First-principles data

Within rev-vdW-DF2, an ordered monolayer of the thiol C4H10S (R-SH → RS* + ½ H2, R = butyl) on adsorbate-free Ti(0001) surface (5.39 molecules per nm², 2 per cell) (remark: r2SCAN+rVV10's magnetism here may be an artefact; without spin, though the layer may be magnetic) is found to have a number of gauche defects in the chains of 0 per cell, an average number of molecule–surface bonds of 4 per molecule and an average S–Ti bond length (molecule–surface) of 2.54 angstrom.

Within rev-vdW-DF2, an ordered monolayer of the amine C10H6F17N (R-NH2 → RNH2*, R = 1H,1H,2H,2H-perfluorodecyl) on adsorbate-free Co(0001) surface (2.72 molecules per nm², 1 per cell) is found to have a number of gauche defects in the chains of 0 per cell, an average number of molecule–surface bonds of 1 per molecule and a distance from the adsorbed molecule's N to the surface Co it is bonded to of 2.09 angstrom.

An ordered monolayer of the sulfonic acid C8H18O3S (R-SO3H → RSO3* + ½ H2, R = octyl) on adsorbate-free Rh(111) surface (4.6 molecules per nm², 2 per cell) was studied in rev-vdW-DF2, where its number of gauche defects in the chains equals 0 per cell, its average number of molecule–surface bonds equals 2.5 per molecule and its average O–Rh bond length (molecule–surface) equals 2.18 angstrom.

Within rev-vdW-DF2, an ordered monolayer of the thiol C11H24S (R-SH → RS* + H*, R = undecyl, H* on a surface anion) on bare ZnO(10-10) in the wurtzite structure (3.98 molecules per nm², 2 per cell) is found to have a number of gauche defects in the chains of 0 per cell, an average number of molecule–surface bonds of 1.5 per molecule and an average S–Zn bond length (molecule–surface) of 2.34 angstrom.

Within rev-vdW-DF2, an ordered monolayer of the phosphonic acid C8H19O3P (R-PO(OH)2 → RPO3H* + H*, R = octyl, H* on a surface anion) on bare rutile SnO2(110) (3.11 molecules per nm², 2 per cell) (remark: sensitive to the slab's thickness; a proton has passed between the heads, so the equation gives their average form) is found to have a number of gauche defects in the chains of 0 per cell, an average number of molecule–surface bonds of 1.5 per molecule and an average O–Sn bond length (molecule–surface) of 2.10 angstrom.

Within rev-vdW-DF2, an ordered monolayer of the thiol C8H18S (R-SH → RS* + ½ H2, R = octyl) on pristine tetragonal W2N (001), isostructural with β-Mo2N (5.46 molecules per nm², 1 per cell) is found to have a number of gauche defects in the chains of 0 per cell, an average number of molecule–surface bonds of 2 per molecule and an average S–W bond length (molecule–surface) of 2.54 angstrom.

Within rev-vdW-DF2, an ordered monolayer of the alcohol C12H26O (R-OH → RO* + ½ H2, R = dodecyl) on bare Ir(111) (4.49 molecules per nm², 2 per cell) is found to have a number of gauche defects in the chains of 0 per cell, an average number of molecule–surface bonds of 1.5 per molecule and an average O–Ir bond length (molecule–surface) of 2.11 angstrom.

An ordered monolayer of the thiol C11H24OS (R-SH → RS* + H*, R = 11-hydroxyundecyl, H* on a surface anion) on adsorbate-free GaN(10-10) (2.43 molecules per nm², 2 per cell) was studied in rev-vdW-DF2, where its number of gauche defects in the chains equals 0 per cell, its average number of molecule–surface bonds equals 1 per molecule and its average S–Ga bond length (molecule–surface) equals 2.29 angstrom.